Task: estimate the HSE06 ΔSCF on r²SCAN+rVV10 geometries result for a surface Zn atom (bonded to 3 O, and to O of the adsorbate; 3.4 Å below the adsorbate-free surface's top heavy atom) beside the adsorbed product of the step O-Zr(NEtMe)3* + H2O → O-Zr(NEtMe)2(OH)* + HNEtMe (earlier: Zr(NEtMe)4 binds at O-H and loses NEtMe as HNEtMe) on am-InGaZnO4 with a surface OH concentration of 6.9 per nm² (coverage 0.86 × 10¹⁴ cm⁻²) (remark: its lab check passed, but had no case like this; one small patch, and a learned potential made the glass; the surface is metastable, as it has a lower form; the product may have lower forms).
Answer: Zn 2p3/2 binding energy shift relative to the substrate peak 0.03 eV

Task: estimate the ωB97M(2)//PBE0-D3(BJ) result for the gas-phase reaction MoMeF5 → MoF5 + Me.
Answer: enthalpy of bond dissociation at 298 K 112.2 kJ/mol